compound & symmetry & functional & remark & mixing enthalpy with respect to Imm2 Cd₄HgSeTe₄ and Imm2 Mg₄HgSeTe₄ [meV per atom] \\
\hline
monoclinic Mg₂Cd₂HgSeTe₄ & No. 8 & r2SCAN+D3(BJ) & doubtful: it includes the strain energy of another functional's geometry & 1.708 \\